Simulation summary

| compound | system | method | remark | change in adsorbate binding energy from the clean surface (positive = weakened, negative = strengthened) [eV] |
|---|---|---|---|---|
| H adatom on Ru(0001) precovered with 12.6 O atoms per nm² | slab area 1.59 × 10⁻¹⁴ cm² per cell | rev-vdW-DF2 | this method missed its lab check on clean surfaces; the clean surface's cell may differ in width | 0.51 |
| H2 adsorbed on Mo(110) precovered with 5.3 Cl per nm² | 1.12 nm² cell | optB88-vdW//rev-vdW-DF2 | the same calculation in rev-vdW-DF2 missed its lab check on clean surfaces; it may split as it lands | 0.24 |